Crystal & Symmetry & Case & Method & Remark & Result \\
\hline
homoepitaxial Ir adatom layer on Ir(211) & - & supercell area of 1.09 nm² & rev-vdW-DF2 & lies above a mixture of thinner and denser layers in rev-vdW-DF2 & work function (14.6 per nm²) 5.45 eV; mean Bader charge per adsorbate (14.6 per nm²) -0.04 e \\
bare Cu(111) slab & - & full inhibitor layer of iodoethane (bound by EtI → C2H5* + I*), surface cell area 1.48 nm², 2.7 molecules nm⁻² & r2SCAN+rVV10 & - & work function 4.16 eV \\
NO adsorbed on Mo(110) & - & supercell area of 1.12 nm² & rev-vdW-DF2 & - & work function (7.1 per nm²) 5.88 eV; mean Bader charge per adsorbate (7.1 per nm²) -1.28 e; work function (8.9 per nm²) 6.47 eV; mean Bader charge per adsorbate (8.9 per nm²) -1.08 e; work function (10.7 per nm²) 6.70 eV; mean Bader charge per adsorbate (10.7 per nm²) -0.87 e \\
Ru & P63/mmc & free-standing 1.51 nm diameter [2-1-10] nanowire, 36 atoms per repeat & PBEsol on rescaled r2SCAN geometries & this method missed its lab check on elements' work functions & work function 4.85 eV \\
PF₃ adsorbed on Rh(211) & - & supercell area of 1.07 nm² & rev-vdW-DF2 & - & work function (0.9 per nm²) 5.42 eV; mean Bader charge per adsorbate (0.9 per nm²) 0.04 e; work function (1.9 per nm²) 5.60 eV; mean Bader charge per adsorbate (1.9 per nm²) 0.05 e; work function (2.8 per nm²) 5.72 eV; mean Bader charge per adsorbate (2.8 per nm²) 0.07 e \\
layer of atomically adsorbed phosphorus on the (110) face of tetragonal MoSi₂ terminated by molybdenum and silicon & - & supercell area of 1.25 nm² & rev-vdW-DF2 & - & work function (14.4 per nm²) 4.51 eV; mean Bader charge per adsorbate (14.4 per nm²) -0.29 e; work function (15.2 per nm²) 4.58 eV; mean Bader charge per adsorbate (15.2 per nm²) -0.26 e \\